{"compound": "3R-GaSe", "system": "2D form, 1 layer thick", "method": "HSE06+D4", "electron affinity [eV]": 3.45, "experiment": "GaSe (phase not stated): electron affinity 3.35 eV"}
{"compound": "ordered Zr0.5Ti0.5O2", "space_group": "P21/m", "system": "(0 1 0) surface, 7.2 Å thick", "method": "LDA", "electron affinity [eV]": 4.18}